Simulation summary

r2SCAN+U run on Sr3MnO5 in Immm, orthorhombic finished: net magnetic moment μ = 0.00 μB/atom